{"formula": "diamond cubic Si", "sg": "Fd-3m", "case": "Bi on Si's site next to interstitial Si, charge +1", "xc": "r2SCAN meta-GGA", "remark": "such values missed their lab check; one k-point can split like atoms by about 0.3 eV; the frozen core may make Si's shifts 10 to 20% too large", "initial-state Si 2p core-level binding energy shift relative to the pristine crystal for an atom 4.4 Å from the defect center [eV]": 0.20}